DFT results

Compound; Space group; System; experiment; Theory; Remark; Electron band mass [m_0]
GaBNP; No. 156; +3.6% biaxial strain in the (0001) plane; -; TPSS; doubtful: the gap is so narrow that the bands may be inverted; 0.21
B6P; No. 166; +1.2% biaxial strain in the (0001) plane; -; WC; -; 0.37
ordered Ga0.5In0.5N; No. 122; on the lattice of ScInN2; -; r2SCAN; -; 0.04
GaBP2; No. 156; -; -; PBEsol; doubtful: the gap is so narrow that the bands may be inverted; 0.31
AlN; -; +2% biaxial strain in the (0001) plane, other dimensions held; -; LDA; -; 0.30
antifluorite Li2Se; -; at 4 GPa; -; vdW-DF-cx; -; 0.36
YGaN2; P-4m2; -; -; LDA; -; 0.23
Ca4SO3; No. 221; -; -; PBE; -; 0.50
ordered ZnS0.5Te0.5; No. 160; -0.5% uniaxial strain along [0001]; -; GLLB-SC; -; 0.17
AlBN2; R3m; -1.5% biaxial strain in the (0001) plane; -; PBEsol; -; 0.40
BeCdSSe; No. 160; -; -; PBEsol; -; 0.18
GaAs; -; -; electron mass = 0.067 m_e (cubic, 300 K); GLLB-SC; -; 0.04